## CuNiMnO4 (Imma)
harmonic phonons (r2SCAN+U, with PBEsol+U's Born charges) results
r2SCAN+U frequency of the softest mode among the zone-centre optic and cell-doubling phonons: 56 cm^-1

## V7(PO4)6 (P-1)
r2SCAN results
volume: 11.1 Å³ per atom